hydroxylated anatase TiO2(001), with 4.7 terminal OH per nm², surface O atom (bonded to H and Ti, and to Ti of the adsorbate; 0.5 Å above the adsorbate-free surface's top heavy atom) beside the adsorbed product of the step O-TiCl3* + H2O → O-TiCl2(OH)* + HCl (earlier: TiCl4 binds at O-H and loses Cl as HCl), coverage 0.78 per nm² by r²SCAN ΔSCF on r²SCAN+rVV10 geometries (remark: its lab check passed, but had no case like this; the real surface's full reconstruction is left out; the product may have lower forms) → BE(O 1s) relative to E_vac of the surface prior to adsorption (single-line experimental calibration) 537.63 eV, O 1s core-level shift with respect to the substrate line 1.97 eV, ΔBE_initial(O 1s) vs. substrate peak 0.59 eV, O 1s final-state shift vs. the substrate line 1.38 eV
OSiO adsorbate on Mo3Si(110), Si-terminated by rev-vdW-DF2 → shortest adsorbate-to-substrate O–Si bond distance 1.72 Å, shortest adsorbate-to-substrate Si–Mo bond distance 2.47 Å, shortest adsorbate-surface Si-Si bond length 2.51 Å, longest oxygen-silicon bond length in the adsorbate 1.67 Å
a-Si3N4 with 4.3 NH2/nm² and 4.3 NH/nm², reaction N-H* + SiH2(NEt2)2 → N-SiH2(NEt2)* + HNEt2 (SiH2(NEt2)2 = bis(diethylamino)silane), 2.33 nm² periodic slab model by r²SCAN+rVV10 (remark: not checked against measurements; its edge-sharing tetrahedra may be unusually reactive; one patch of a glass that a learned potential made; the slab has a lower form) → reaction energy before product desorption, relative to the separated reactants -0.89 eV, reaction energy to the fully separated products, referenced to the separated reactants -0.56 eV, reaction energy for desorption of the gaseous product 0.33 eV
In-Ga-Zn oxide (amorphous, 2:1:1 metal atomic ratio), O atom (bonded to 1 In, 2 Ga and 1 Zn at 1.83 to 2.25 Å), defect-free quenched configuration #6 by LAK on r²SCAN geometries (remark: such values missed their lab check; a learned potential made the glass) → ¹⁷O quadrupolar coupling constant C_Q 3.37 MHz
cubic BAs (space group F-43m, No. 216), In_B center, uncharged defects, concentration 1×10^20 cm^-3 by PBEsol (partly with r²SCAN force constants) + T-matrix and Boltzmann transport (remark: the same calculation in r2SCAN missed its lab check; from a small supercell, whose images affect the defect strongly) → lattice thermal conductivity at 300 K with defect scattering from the mass difference only 152 W/(m K), κ_L (300 K, defect IFC perturbation only) 176 W/(m K)
stack of monoclinic HfO2(010) between TiN(001) electrodes, heterointerface 1 by hybrid DFT (HSE06) (remark: one small model of the interface; this method failed its lab check on electron barriers) → Φ_B,p at the metal/oxide interface 4.67 eV
gas-phase reaction Si(CH3)3(OCH3) + SiH3OH → Si(CH3)3(OSiH3) + CH3OH, second reactant: a molecular model of a lone silanol, in its smallest model; surface modeled: silica by r²SCAN-D4//ωB97X-D3(BJ) (remark: not checked against measurements) → enthalpy of reaction at 298 K -18.0 kJ mol⁻¹
Si (space group Fd-3m, No. 227), Si PKA, struck atom bonded to 4 Si, 18.8 eV transferred, single event, 144 atoms per cell, 0 K, initial momentum along [-0.49 -1 -0.87], 56° off the direction to a bonded atom, Si lying 3.6 Å downrange at a lateral offset of 1.4 Å by r²SCAN molecular dynamics → potential energy increase ΔU with respect to the ideal lattice after 3.99 fs 1.01 eV, potential energy increase ΔU with respect to the ideal lattice after 5 fs 1.44 eV, potential energy increase ΔU with respect to the ideal lattice after 8.14 fs 2.75 eV, potential energy increase ΔU with respect to the ideal lattice after 11.4 fs 3.67 eV, potential energy increase ΔU with respect to the ideal lattice after 17.07 fs 4.84 eV, potential energy increase ΔU with respect to the ideal lattice after 24.42 fs 7.73 eV
InGaZnO4 (R3m) with Y on 25% of the Zn sites (3.1×10²¹ cm⁻³), crystal with Ga and Zn in separate layers, periodic array of neutral dopants, at the undoped r2SCAN lattice, no spin-orbit coupling by HSE06 on r²SCAN geometries (remark: not checked against measurements) → E_F − E_C (undoped host with the same number of electrons in jellium) 2.116 eV
a shorted capacitor of polar (Pca21) HfO2 (001) between VO2-ended SrVO3(001) electrodes, 8 cation planes thick, cubic perovskite SrVO3 strained to fit the film, abrupt single-domain model, polarization counted from cubic fluorite, at the interface that the polarization points toward by r²SCAN+rVV10 (remark: not checked against measurements; the electrode is strained by up to 7.2%; an electrode reconstructed) → film–electrode spacing, measured from the outermost cations to the first electrode plane 1.90 Å, intralayer buckling of the electrode's 1st layer 0.66 Å, areal Bader charge density of the nearer half of the electrode -3.49 e/nm², mean Bader charge on the outermost oxygen atoms of the film -1.28 e, maximum O–cation rumpling at the film's termination (positive for O outward) 0.12 Å
gaseous TaO(NH2)3, name: triamidooxotantalum by binary-encounter-Bethe (BEB) theory on Hartree-Fock orbitals with an ωB97M-V threshold (remark: not checked against measurements; Hartree-Fock's electronic state may differ from DFT's) → electron-impact ionization rate constant (Maxwellian EEDF, T_e = 2 eV) 2.9e-16 m³/s, electron-impact ionization rate constant (Maxwellian EEDF, T_e = 3 eV) 2.4e-15 m³/s, electron-impact ionization rate constant (Maxwellian EEDF, T_e = 5 eV) 1.6e-14 m³/s, electron-impact ionization rate constant (Maxwellian EEDF, T_e = 10 eV) 8.4e-14 m³/s
Si-terminated NbSi2(10-12) with an adlayer of Br atoms, periodic surface cell of 1.53 square nanometres by r²SCAN+rVV10//rev-vdW-DF2 (remark: not checked against measurements; the surface itself rearranges; may be far too high, as forms that rebuild the surface were set aside) → adlayer formation energy per adsorbate at 10.4/nm², with gas-phase Br2 as the reference state -1.48 eV
hexafluoroacetylacetone (enol) adsorbed on W(110), with half a layer of O in threefold hollows (2×1), coverage 0.88 × 10¹⁴ cm⁻², molecular state by r²SCAN+rVV10 → adsorbate net charge from Bader analysis -1.16 e, work function shift upon adsorption -0.25 eV
rearranged form of bare monoclinic HfO2(001), after replacing 2.8 O per nm² by S, in-plane supercell area: 1.05 nm2 by HSE06//r²SCAN+rVV10 → VBM of the upper half of the slab vs. vacuum -7.62 eV, LUMO energy of the top half of the slab with respect to the vacuum level -3.49 eV
NH3 adsorbed on the (111) face of rhodium already covered with 1.3 cyclopentadienyl ligands per square nanometer, periodic surface cell of 1.57 square nanometres by r²SCAN+rVV10//rev-vdW-DF2 (remark: the same calculation in rev-vdW-DF2 missed its lab check on clean surfaces; the slab's lower magnetic state isn't used) → adsorbate binding energy (negative = attractive) -1.09 eV
Al-doped tetragonal (P42/nmc) ZrO2 with Al on 18.8% of cation sites and compensating vacancies on 4.69% of O sites, zero pressure, one Zr26Al6O61 SQS by HSE06 on r²SCAN+rVV10 geometries (remark: the same calculation in r2SCAN+rVV10 missed its lab check; the polar phase is strongly distorted; the tetragonal cell is distorted, and is tetragonal only on average) → ΔE relative to the polar Pca2_1 phase -85.0 meV per formula unit